Compound; Theory; Step-foot site energy referenced to the terrace [eV]
single Ag adatom at a close-packed step on the Au(100) surface; GGA-PBEsol; -0.215